* Bi2P2Te2S (space group P2/m): SevenNet-l3i5 (machine-learned potential) (remark: doubtful: it relaxed to a cell whose proportions differ from the given one's by over 8%) V/N 28.9 A^3/atom
* Sc3GaAlN5 (space group Cm), neutral Sc vacancy (site 3 of 3), 30-atom cell: HSE06 hybrid DFT calculated max. energy gap near E_F 1.299 eV, calculated energy of the lowest unoccupied state relative to the highest occupied state 0.000 eV, largest single-site spin moment (m_max) 0.635 Bohr magnetons
* AuCuSn2 (space group P-6m2), neutral copper on the gold site, supercell size: 32 atoms: GGA-PBE (remark: doubtful) mean density of states in a window of roughly ±0.4 eV centred on E_F 0.303 states/eV per atom
* CoNiSi (space group Pnma): GGA-PBE V/N 10.9 A^3/atom
* WRuO4 (010) surface (space group Cmmm), 10.2 Å thick layer: GGA-PBEsol ⟨d_NN⟩ 1.938 Å, film thickness (nucleus to nucleus) 9.524 Å, shortest interatomic distance 1.919 Å
* Ge2BiSbTe5 (space group R3m), substitutional hafnium impurity at the bismuth site, 1 out of 4: r2SCAN+rVV10 calculated energy of the lowest unoccupied state relative to the highest occupied state 0.000 eV
* CeNi2SiGe (space group I4mm): PET-OMat-S (machine-learned potential) formation enthalpy -0.73 eV/atom
* Ba2CaTa3O9 (space group P-3m1): SevenNet-l3i5 (machine-learned potential) Hill-averaged shear modulus G_H 65.83 GPa, E_VRH 176.3 GPa, maximum zone-centre vibrational frequency of the computational cell 651.5 cm⁻¹, BaTaO3–CaTaO3 mixing energy (Pm-3m endmembers as reference) 3.645 meV/atom, Poisson's ratio ν_H in the Hill approximation 0.339, longitudinal acoustic velocity (polycrystalline average) 5.790 km s⁻¹
* Y9Sc2InN12 (space group C2/m), neutral scandium on the yttrium site (site 3 of 4), supercell size: 24 atoms: DFT-LDA calculated max. energy gap near E_F 0.423 eV, calculated energy of the lowest unoccupied state relative to the highest occupied state 0.423 eV
* BiVC2 (space group P3m1): vdW-DF-cx mean density of states in a window of roughly ±0.2 eV centred on E_F 0.499 states/eV per atom
* YB6 (space group Pm-3m), substitutional hafnium impurity at the yttrium site, 1 out of 8: GGA-PBEsol substitutional energy 3.60 eV
* Zr4N4Cl3I, atomically thin sheet: GGA-PBEsol hole effective mass (harmonic mean over directions) 0.445 mₑ
* Ba3SrS4 (space group Pm-3m), neutral strontium self-interstitial, supercell size: 32 atoms: GGA-PBE (remark: doubtful: the moment doesn't fit the electron count, so bands are partly filled on this k-mesh) cell spin magnetic moment 1.006 Bohr magnetons, largest single-site spin moment (m_max) 0.060 Bohr magnetons
* AgIn, film with its surfaces parallel to the (100) planes, film thickness ca. 12 Å, Miller indices {101} in the underlying tetragonal lattice, Al substitution at the outermost In positions: LDA (VWN) (remark: doubtful) mean density of states in a window of roughly ±0.2 eV centred on E_F 0.380 states/eV per atom
* rock-salt PbSe (space group Fm-3m), (110) surface, 8.6 Å film: r2SCAN+rVV10 electron affinity χ 3.52 eV; vs lab value: PbSe (Fm-3m): electron affinity 4.2 eV
* Ta2O5 (010) surface (space group Cmmm), 6.6 Å thick layer: GGA-PBE ionization potential (IP) 5.61 eV